Q: What does DFT (PBEsol) give for CuPS3 (space group P42/mnm, tetragonal) (at 1 GPa)?
A: The hole eff. mass (directional harmonic avg.) is 1.204 m_0.